Simulation summary

According to r2SCAN with HSE06's shift, melt-quenched amorphous HfO₂-Lu₂O₃ (28.2 mol% Lu₂O₃, balance HfO₂) (remark: a learned potential made the glass) has a calculated Tauc optical gap of 5.42 eV and a refractive index n at λ = 633 nm of 2.058.

At the r2SCAN with HSE06's shift level, melt-quenched amorphous Ge₄₀Te₃₃Se₂₇ (remark: a learned potential made the glass; this method failed a lab check: Tauc gap, between like materials) shows a calculated Tauc optical gap of 0.718 eV.

According to r2SCAN with HSE06's shift, amorphous Mg38Si31B19Al12 oxide (remark: a learned potential made the glass) has a calculated Tauc optical gap of 6.06 eV and a refractive index n at λ = 633 nm of 1.581.

According to r2SCAN with HSE06's shift, melt-quenched amorphous BaO-doped TiO₂ (19 mol% BaO) (remark: a learned potential made the glass) has a calculated Tauc optical gap of 4.29 eV and a refractive index n at λ = 633 nm of 2.211.

According to r2SCAN with HSE06's shift, melt-quenched amorphous Si₀.₇₁Al₀.₂₃B₀.₀₆O₀.₅₇N₀.₈₆ (remark: a learned potential made the glass) has a calculated Tauc optical gap of 4.98 eV and a refractive index n at λ = 633 nm of 1.855.

At the r2SCAN with HSE06's shift level, melt-quenched amorphous As₀.₄Se₀.₆ (remark: a learned potential made the glass; this method failed a lab check: Tauc gap, between like materials) shows a calculated Tauc optical gap of 1.57 eV.

At the r2SCAN with HSE06's shift level, melt-quenched amorphous Si₀.₅₂Al₀.₂₉Y₀.₁₉O₁.₂₈N₀.₃₂ (remark: a learned potential made the glass) shows a calculated Tauc optical gap of 5.23 eV and a refractive index n at λ = 633 nm of 1.765.

According to r2SCAN with HSE06's shift, amorphous Hf65Lu35 oxynitride with 50% N (remark: a learned potential made the glass) has a calculated Tauc optical gap of 3.33 eV and a refractive index n at λ = 633 nm of 2.427.

At the r2SCAN with HSE06's shift level, melt-quenched amorphous Se₃₇Ge₃₆S₂₇ (remark: a learned potential made the glass; this method failed a lab check: Tauc gap, between like materials) shows a calculated Tauc optical gap of 1.82 eV.

At the r2SCAN with HSE06's shift level, melt-quenched amorphous Si₀.₈₈Zr₀.₁₂O₂ (remark: a learned potential made the glass) shows a calculated Tauc optical gap of 6.54 eV and a refractive index n at λ = 633 nm of 1.512.

According to r2SCAN with HSE06's shift, melt-quenched amorphous As₀.₂Sb₀.₂Se₀.₆ (remark: a learned potential made the glass; this method failed a lab check: Tauc gap, between like materials) has a calculated Tauc optical gap of 1.49 eV.

According to r2SCAN with HSE06's shift, melt-quenched amorphous Al₂O₃-SiO₂-Y₂O₃ (36.1 mol% SiO₂ and 13.9 mol% Y₂O₃, balance Al₂O₃) (remark: a learned potential made the glass) has a calculated Tauc optical gap of 6.09 eV and a refractive index n at λ = 633 nm of 1.682.

According to r2SCAN with HSE06's shift, amorphous Ge26Se52S22 (remark: a learned potential made the glass; this method failed a lab check: Tauc gap, between like materials) has a calculated Tauc optical gap of 1.97 eV.

According to r2SCAN with HSE06's shift, melt-quenched amorphous Se₄₅Te₂₈Ge₂₇ (remark: a learned potential made the glass; this method failed a lab check: Tauc gap, between like materials) has a calculated Tauc optical gap of 1.18 eV.

At the r2SCAN with HSE06's shift level, melt-quenched amorphous SiO₂-Al₂O₃-ZnO (17.6 mol% Al₂O₃ and 9.4 mol% ZnO, balance SiO₂) (remark: a learned potential made the glass) shows a calculated Tauc optical gap of 5.84 eV and a refractive index n at λ = 633 nm of 1.539.

At the r2SCAN with HSE06's shift level, melt-quenched amorphous SiO₂-B₂O₃-GeO₂ (20.5 mol% GeO₂ and 13.6 mol% B₂O₃, balance SiO₂) (remark: a learned potential made the glass) shows a calculated Tauc optical gap of 5.92 eV and a refractive index n at λ = 633 nm of 1.504.